Computed values

* Mn_3 cluster on the clean TiN(100) surface, unreacted with the surface: r2SCAN+rVV10 (remark: this method missed its lab check; its magnetic state differs between methods) energy of the heaped or upright form less the flat-lying form 0.36 eV
* conversion of Br2 and In(OH)2(PH2)(H2O) to PH2Br and InBr(OH)2(H2O) in an aqueous medium, purely implicit solvation in pure water, undissociated molecules at 1 M: LC-ωPBE-D3(BJ)/SMD//B3LYP-D4 (remark: checked against only a few measurements) Gibbs energy of reaction at 25 °C -198.9 kJ/mol
* layered hexagonal (held flat) Ga0.75Sc0.25N with In on 12.5% of the cation sites, stress-free, one quasi-random Ga30Sc12In6N48 cell: DFT-PBEsol (remark: not checked against measurements) energy relative to the wurtzite phase 231.4 meV per formula unit
* R3m-phase InGaZnO4 doped on the In site at W/(W + In) = 11.1 at.% (1.4×10²¹ W atoms/cm³), crystal with separate Ga and Zn layers, neutral dopants in a periodic supercell, undoped r2SCAN lattice parameters, C_s site symmetry, without SOC: LAK on r2SCAN geometries (remark: not checked against measurements; dopant states pin the Fermi level, so the carrier count is an estimate) Fermi level above the conduction band edge (undoped host with as many electrons in rigid bands) 0.750 eV, density of states at the Fermi level (undoped host with as many electrons in rigid bands) 1.1e+21 per eV per cm³
* 4H-SiC (#186), chromium interstitial defect (Cr_i): DD-RSH-CAM (remark: a lower state may be missing; less sure for a partly filled d or f shell; a charge may not be stable; this method missed its lab check) transition level above valence band (0/-1) 3.26 eV, transition level below conduction band (0/-1) 0.08 eV
* N at the W(001)/TiN(001) coincidence interface, 0.80 nm² of interface per solute atom, surface cell ratio 8:9, relative rotation 45°, residual TiN strain -0.2% / -0.2%: DFT-PBEsol (remark: not checked against measurements; an idealized interface, with no sites tried inside the TiN) segregation energy from an interstitial site in bulk W (negative if bound) (most stable site) -3.27 eV
* Ti in place of one Si atom 2.8 Å below the Si/Ti-terminated C54-TiSi2(131) surface, indexed with a < b < c: RPBE on rescaled rev-vdW-DF2 geometries (remark: the same calculation in rev-vdW-DF2 missed its lab check on pure metals) substitution energy (Ti taken from solid Ti, Si returned to solid Si) 0.55 eV, segregation energy (from the like site 4.6 Å deep, negative if this site is favored) -0.29 eV
* monoclinic HfO2, tantalum interstitial defect (Ta_i), charge 0, spin 1/2, about C1 symmetry, nucleus: Hf with 7 O at 2.07 to 2.30 Å and 1 Ta at 2.60 Å, 2.6 Å from the atom with the most spin: DFT-HSE06 net spin on the atom (in its Voronoi cell) 0.085 electrons, net p spin on the atom (in its PAW sphere) 0.002 electrons, net d spin on the atom (in its PAW sphere) 0.080 electrons
* HNMe2 adsorbed on bare GaN(10-10), coverage 1.01 per nm², intact: r2SCAN+rVV10 shortest bond from adsorbate N to surface Ga 2.05 Å, shortest hydrogen bond (N-H···N, from the adsorbate's H to the acceptor) 1.92 Å, largest change in N-H bond length on adsorption 0.031 Å, largest change in C-N bond length on adsorption 0.020 Å, largest change in C-H bond length on adsorption -0.012 Å
* reaction dmap* → CH3N(CH3)CH2C(CH3)O* + H* on Al/Ni-terminated NiAl(110), dmap: 1-dimethylamino-2-propoxide: r2SCAN+rVV10//rev-vdW-DF2 (remark: the same calculation in rev-vdW-DF2 missed its lab check) activation barrier from the adsorbed reactant 1.20 eV
* 4H-SiC (P63mc) with P on 1.56% of the C sites (7.6×10²⁰ cm⁻³), periodic array of neutral dopants, site beside 4 Si (hexagonal), at the undoped r2SCAN lattice, site symmetry 3m, no spin-orbit coupling: TASK on r2SCAN geometries (remark: not checked against measurements; another form is close in energy, and other methods may prefer it) Fermi level above the conduction band edge (undoped host with as many electrons in jellium) 0.337 eV
* gas-phase reaction Al(CH2CHCH2)I2 → Al(CH2CHCH)I + HI: transition-state theory on ωB97M-V//PBE0-D3(BJ) with Lindemann falloff (remark: this method missed its lab check on main-group rates; the saddle lies below the separated products) log10 of the rate constant in s⁻¹ (300 °C, in 100 Pa of N2) -6.8
* polar orthorhombic (Pca21) Hf0.5Zr0.5O2 with Al on 3.12% of the cation sites, Y on 3.12% of the cation sites and compensating vacancies on 1.56% of the O sites, stress-free, one quasi-random Hf15Zr15AlYO63 cell, uniform polarization reversal with the polar and spacer layers swapping roles: r2SCAN+rVV10 (remark: not checked against measurements) energy of the reversed state relative to the start, with the dopants left in place 22.0 meV per formula unit, spontaneous polarization (half the charge switched along c) 46.6 μC/cm²
* CH3CH2OH* + Cl* → CH3CH2O* + HCl* on Cu(111): rev-vdW-DF2 (remark: this method missed its lab check; a lower minimum lies just before the saddle) activation barrier from the separately adsorbed reactants 1.09 eV
* the gas-phase dissociative ionization e⁻ + SiClBr → SiCl⁺ + Br + 2 e⁻: CCSD(T)//ωB97X-D3(BJ) (remark: not checked against measurements) thermochemical threshold energy at 0 K 10.98 eV
* the gas-phase reaction SiCl3(hmds) → SiCl3 + hmds, hmds: bis(trimethylsilyl)amido: r2SCAN-D4//PBE0-D3(BJ) (remark: not checked against measurements) bond dissociation enthalpy at 298 K 429.9 kJ/mol
* amorphous InGaZnO4 cooled from the melt at 270 K/ps, O atom (bonded to 2 In, 1 Ga and 1 Zn; 3.31 Å from the defect) at an O vacancy (charge 0; the missing O was bonded to 1 In and 2 Ga; nearest metals Ga at 1.7 Å, In at 2.0 Å, Ga at 2.1 Å, Ga at 3.0 Å and Zn at 3.3 Å): DFT-r2SCAN (remark: such values missed their lab check; a learned potential made the glass) quadrupole coupling C_Q of ¹⁷O -2.54 MHz, field-gradient asymmetry η 0.57
* amorphous In-Zn oxide (In:Zn = 5:1), O atom (bonded to 4 In; 2.95 Å from the defect) at an O vacancy holding one H (charge +1; as H on metal; the missing O was bonded to 4 In and 1 Zn; nearest metals Zn at 1.9 Å, In at 2.4 Å, In at 2.6 Å, In at 2.8 Å and In at 2.8 Å): LAK on r2SCAN geometries (remark: such values missed their lab check; a learned potential made the glass) quadrupole coupling C_Q of ¹⁷O -1.63 MHz
* amorphous Hf0.5Zr0.5O2 film on amorphous SiO2, Zr atom (bonded to 7 O at 2.04 to 2.79 Å; 3.7 Å into the amorphous Hf0.5Zr0.5O2 from the interface) in a stack: HSE06 ΔSCF (remark: atoms' shifts narrowly missed their lab check; one small model of the interface) core-level Zr 3d binding-energy shift (relative to the mean line inside the amorphous Hf0.5Zr0.5O2) 0.40 eV
* SiH3SiH2 on Br-precovered Mo(110) (5.3 Br/nm²), periodic surface cell of 1.12 square nanometres: r2SCAN+rVV10//rev-vdW-DF2 (remark: the same calculation in rev-vdW-DF2 missed its lab check on clean surfaces; the layer rearranges into a higher form than its reference, and a lower one may exist; an adsorbed state may be short-lived) formation energy (against SiH4(g) and H2(g)) -1.86 eV, change in adsorption energy from the clean surface (positive if weaker) 0.61 eV
* gas-phase reaction Rh(allyl)(cod) + H2 → RhH(cod) + propene, cod: 1,5-cyclooctadiene: ωB97M-V//PBE0-D3(BJ) (remark: not checked against measurements) reaction enthalpy at 298 K 103.4 kJ/mol, Gibbs energy of reaction at 298 K and 1 bar 82 kJ/mol, Gibbs energy of reaction at 500 K and 1 bar 68 kJ/mol, Gibbs energy of reaction at 700 K and 1 bar 56 kJ/mol
* 1,3-dimethylimidazol-2-ylidene adsorbed on hydroxylated anatase TiO2(001), with 4.7 terminal OH per nm², coverage 0.78 per nm², reacted: C5H9N2 (with H from the surface, unbound): r2SCAN+rVV10 (remark: not checked against measurements; the real surface's reconstruction is left out; other products may be lower) reactive adsorption energy from the gas (negative if exothermic) -2.27 eV
* breaking of the silicon-silicon bond in Si(SiH3)2(OH)-SiH3 (a molecular model of silicon) by liquid water, associative reaction in pure water with 4 more waters included explicitly: PBE0-D3(BJ)/SMD//B3LYP-D4 (remark: this method missed its lab check) Gibbs energy barrier at 25 °C (largest rise from the reactants or any minimum reached first) 101.7 kJ/mol, log10 of the Eyring rate per bond in s⁻¹ (25 °C, in pure water) -5.0
* parallel bilayer of PtS2 on H-MoTe2 in AbA CaB stacking, stacking listed bottom to top, anions in uppercase, layers strained to a common in-plane lattice constant: optB86b-vdW (remark: not checked against measurements) valence band maximum relative to the vacuum above -5.322 eV, conduction band minimum relative to the vacuum above -4.760 eV
* elementary step MoO(OH)* → MoO* + OH* on the Mo/N termination of β-Mo2N(001): r2SCAN+rVV10//rev-vdW-DF2 (remark: this method puts whole depositions too far uphill) reaction energy (each species adsorbed separately) 1.48 eV
* intermediate in the aqueous cleavage of the Si-N bond of SiH-NH at a corner of the cage Si4(NH)6, whose other corners bear H (a cluster model of silicon nitride) by OH⁻, 3 further explicit waters, etchant at 1 mol/L, associative path; at this point: adduct: ωB97M-V/SMD//B3LYP-D4 Si-N Wiberg bond order (bond to the leaving group) 0.54, intrinsic atomic orbital charge on the central Si 1.45 e, intrinsic atomic orbital charge on the leaving N -1.15 e, Si-O Wiberg bond order (new bond) 0.51
* a-InGaZnO (In:Ga:Zn = 1:1:2), O atom (bonded to 1 In and 3 Zn at 1.85 to 2.24 Å), non-defective cell, melt-quench realization 1: DFT-r2SCAN (remark: such values missed their lab check; a learned potential made the glass; the sign means little, as η is near 1) quadrupole coupling C_Q of ¹⁷O -2.38 MHz, field-gradient asymmetry η 0.94
* C dangling bond backed by three Si near the nitrided SiO2/4H-SiC interface on the polar faces, 1.0 Å into the 4H-SiC from interface 2, the C face, (000-1), of 4H-SiC against nitrided SiO2: DFT-HSE06 (remark: one site in one model; one charge is only metastable; this method failed its lab check) transition level above valence band of 4H-SiC (+1/0) -0.21 eV
* a-SiBCN (8 at.% H, Si28B24N54C8H10 supercell), reaction B-C + NH3 → B-NH2 + H-C of one molecule with one B-C bond, single representative site, B-C length 1.62 Å, attacked B coordination 2 N + 1 C, leaving C coordination 3 B + 1 Si, angles at C of 104, 113 and 133 deg to the bond: r2SCAN+rVV10 (remark: this method missed its lab check on reaction energies; the glass is a bond-switching model; this glass's gap and easiest reactions may be those of defects) free energy of reaction (each gas at 1 bar, 25 °C) -0.05 eV, free energy of reaction (each gas at 1 bar, 400 °C) 0.58 eV, free energy of reaction (each gas at 1 bar, 900 °C) 1.37 eV
* the reaction CCH2CH2CCCH2CHC* → CCH2CH2C* + CCH2CHC* on Ir(211) precovered with 3.7 O per nm², 1.09 nm² cell: harmonic transition-state theory on RPBE//rev-vdW-DF2 log10 of the backward rate constant in s⁻¹ (300 °C, per site at unit coverages) 3.5
* gas-phase reaction e + TiClBr3 → TiBr3 + Cl⁺ + 2e: B2GP-PLYP-D3(BJ)//ωB97X-D3(BJ) (remark: not checked against measurements) thermochemical threshold energy at 0 K 17.02 eV
* Al3Sc (#221), chlorine at the scandium position (Cl_Sc): DFT-r2SCAN relaxation volume (216-site supercell) 5.8 Å³, distance from the defect atom to the nearest Al atom 2.86 Å, Bader charge of the Cl defect atom -1.07 e